DFT results

La2AsSe [Fmmm] | r2SCAN+SOC | density of states within about 0.4 eV of the Fermi energy: 0.418 states/eV per atom
CaTiO3 (calcium titanium oxide) [P4mm] | GW (G₀W₀@PBEsol) | calculated minimum vertical band gap: 4.761 eV [expt.: CaTiO3 (orthorhombic perovskite, Pnma): smallest direct gap 3.5 eV (Gamma-Gamma, approximate)]